Calculated properties

tetragonal Mo1 V1 (P4/nmm) by r2SCAN -> volume 14 Å^3/atom
orthorhombic O5 Ru1 W1 (Pmma), (1 1 0) surface, t_film = 6.7 Å by N12 -> N(E) within ~0.2 eV of E_F 0.377 states/eV per atom